Computed values

crystal & space group & functional & result \\
\hline
Hf₃Ir₃GaGe₂ & P6̄2m & DFT (r2SCAN) & avg. Bader charge (Hf) 1.71 e; avg. Bader charge (Ir) -1.32 e; avg. Bader charge (Ga) 0.30 e; avg. Bader charge (Ge) -0.72 e \\
Co₃Fe₄(PO₄)₆ & P1̄ & r²SCAN+U & avg. Bader charge (Co) 1.49 e; avg. Bader charge (Fe) 2.04 e; avg. Bader charge (P) 3.89 e; avg. Bader charge (O) -1.50 e \\
Fe7Ni5 & Cmmm & DFT (r2SCAN) & avg. Bader charge (Fe) 0.21 e; avg. Bader charge (Ni) -0.30 e \\
CuMgInTe₃ & Cm & r²SCAN+rVV10 & avg. Bader charge (Cu) 0.23 e; avg. Bader charge (Mg) 1.59 e; avg. Bader charge (In) 0.81 e; avg. Bader charge (Te) -0.88 e \\
Ba2IrN & P4/mmm & r²SCAN+rVV10 & avg. Bader charge (Ba) 1.02 e; avg. Bader charge (Ir) -0.69 e; avg. Bader charge (N) -1.30 e \\
BaSr2Al & P4/mmm & DFT (r2SCAN) & avg. Bader charge (Ba) -0.17 e; avg. Bader charge (Sr) 1.03 e; avg. Bader charge (Al) -1.90 e \\
Na₂Pb₃HfSe₆ & C2/m & r²SCAN+rVV10 & avg. Bader charge (Na) 0.85 e; avg. Bader charge (Pb) 0.96 e; avg. Bader charge (Hf) 2.10 e; avg. Bader charge (Se) -1.12 e \\
ZnAuF6 & R-3 & DFT (r2SCAN) & avg. Bader charge (Zn) 1.58 e; avg. Bader charge (Au) 1.93 e; avg. Bader charge (F) -0.59 e \\
Y2Fe2C3 & C2/m & DFT (r2SCAN) & avg. Bader charge (Y) 1.75 e; avg. Bader charge (Fe) 0.61 e; avg. Bader charge (C) -1.57 e \\
Y₂ScHf₃N₆ & C2/m & DFT (r2SCAN) & avg. Bader charge (Y) 1.80 e; avg. Bader charge (Sc) 1.75 e; avg. Bader charge (Hf) 2.18 e; avg. Bader charge (N) -1.98 e \\
TlSeS & C2 & r²SCAN+rVV10 & avg. Bader charge (Tl) 0.56 e; avg. Bader charge (Se) -0.33 e; avg. Bader charge (S) -0.24 e \\
Cu2V3(P5TeO20)(PO4) & P1 & r²SCAN+U & avg. Bader charge (Cu) 1.24 e; avg. Bader charge (V) 2.20 e; avg. Bader charge (P) 3.89 e; avg. Bader charge (O) -1.46 e; avg. Bader charge (Te) 2.59 e \\
Y₂PdCu₄Ga₃ & P4̄m2 & DFT (r2SCAN) & avg. Bader charge (Y) 1.76 e; avg. Bader charge (Pd) -0.77 e; avg. Bader charge (Cu) -0.50 e; avg. Bader charge (Ga) -0.25 e \\
VMnRu₂ & P4/mmm & DFT (r2SCAN) & avg. Bader charge (V) 1.18 e; avg. Bader charge (Mn) 0.67 e; avg. Bader charge (Ru) -0.93 e \\
Rb3Cr2Br9 & P63/mmc & r²SCAN+U+rVV10 & avg. Bader charge (Rb) 0.87 e; avg. Bader charge (Cr) 1.47 e; avg. Bader charge (Br) -0.62 e \\
Fe₃Ni₃Si₂ & Pmmm & DFT (r2SCAN) & avg. Bader charge (Fe) 0.26 e; avg. Bader charge (Ni) -0.31 e; avg. Bader charge (Si) 0.07 e \\